Simulation summary

compound & system & method & remark & result \\
\hline
bcc Mo Σ13 (510)[001] symmetric tilt grain boundary containing Cu & one solute atom per 0.76 nm² & GGA-PBEsol & only its sign in r2SCAN was checked against measurements & effect of solute on work of separation, per solute atom, Rice-Wang (positive = cohesion-enhancing, negative = embrittling), ground-state solute site on either fracture surface -0.82 eV \\
hydrogen impurity at the CSL Σ7 (21-30)[0001] symmetric tilt boundary in close-packed hexagonal ruthenium & one solute atom per 0.61 nm² & r²SCAN & only its sign was checked against measurements; the host has moments that may be an artifact & effect of solute on work of separation, per solute atom, Rice-Wang (positive = cohesion-enhancing, negative = embrittling), ground-state solute site on either fracture surface -0.59 eV; solute-induced change in work of separation, with the solute at its most stable site on either fracture surface -0.15 J m-2 \\